NaCaAlH₆ [F4̄3m] by DFT-PBEsol => net spin moment 0.00 μ_B/atom
CsY₃Te₄ [R3̄m] by DFT-PBE => net spin moment 0.00 μ_B/atom